We ran DFT-PBEsol on Pt1 W1 in Pmma, no. 51 and found that its electronic density of states near the Fermi level (within about 0.4 eV) is 0.613 states/eV per atom, its G<sub>Hill</sub> is 165.7 GPa, its isotropic Young's modulus in the Voigt–Reuss–Hill (VRH) scheme is 425.5 GPa, its highest Γ-point phonon frequency of the simulation cell is 189.0 cm⁻¹, its Poisson's ratio (Voigt–Reuss–Hill average) is 0.284 and its aggregate compressional wave velocity V<sub>P</sub> is 5.126 km s⁻¹.
When C3 Ca2 Sc1 in Immm, no. 71 (lattice parameters set to Ca<sub>2</sub>ScO<sub>3</sub> values) is calculated with optB86b-vdW, the electronic density of states near the Fermi level (within about 0.2 eV) is 1.078 states/eV per atom.
When Ba6 Bi3 Br2 I1 in C2/m, no. 12 is calculated with DFT-PBEsol (remark: doubtful), the conduction-band effective mass is 0.36 m_e.
When Ba2 F2 Fe2 O1 S2 in I4/mmm, no. 139 is calculated with DFT-r2SCAN, the formation enthalpy is -2.4 eV atom⁻¹.
We ran SevenNet-l3i5 (machine-learned potential) on C6 Hf2 Mo1 Ta3 in P-3m1, no. 164 and found that its lowest zone-center optical phonon frequency (negative if imaginary) is 65.72 cm⁻¹.
When As1 Bi1 Fr4 P4 in Fmm2, no. 42 is calculated with DFT-HSE06, the theoretical smallest direct gap is 0.972 eV.
When hexagonal HgO (+0.8% uniaxial strain parallel to [0001]) is calculated with HSE06+D3, the lattice parameter a is 3.667 Å, the c-axis length is 8.924 Å, the density ρ is 10.38 g cm⁻³ and the ⟨ε<sub>⊥</sub>⟩ is -0.154 %. When unstrained HgO (trigonal, P3121) is measured, a = 3.577, c = 8.681 Å and the density is 11.14 g/cm³.
When Ba1 Lu4 O8 Pb1 in Amm2, no. 38 is calculated with r²SCAN+rVV10, the formation enthalpy is -3.3 eV atom⁻¹.